Simulation summary

Formula & Method & Result \\
\hline
the gas-phase protolysis Ta((CH3)3CN)(N(CH3)2)3 + (CH3)2NNH2 → Ta(CH3N(CH3)NH)((CH3)3CN)(N(CH3)2)2 + HN(CH3)2 & ωB97X-D3(BJ) & length of the reacting Ta–N bond in the first reactant 2.00 Å; first-reactant Mayer bond order for the Ta–N bond that undergoes reaction 1.06; q$_{Hirshfeld}$(Ta) in the first reactant 0.67 e; internuclear distance of the reacting H–N bond in the second reactant 1.01 Å; MBO(H–N) for the reacting bond in the second reactant 0.99 \\
the gas-phase protolysis Ta(CH3)2(NH2)Cl2 + NH3 → Ta(CH3)(NH2)2Cl2 + CH4 & ωB97X-D3(BJ) & length of the newly formed Ta–N bond in the first product 1.99 Å; MBO of the newly formed Ta–N bond in product 1 1.21; Hirshfeld atomic charge of tantalum in product 1 0.70 e; H-C distance (new bond, second product) 1.10 Å; Mayer bond order of the second product's new hydrogen–carbon bond 1.00 \\